Calculated properties

a-InGaZnO4 (cooling rate 270 K/ps), O atom (bonded to 1 In, 1 Ga and 1 Zn at 1.81 to 2.14 Å), quenched structure 6, no defects / HSE06 on r²SCAN geometries (remark: such values missed their lab check; a learned potential made the glass) / ¹⁷O quadrupole coupling C_Q (eQV_zz/h): -4.22 MHz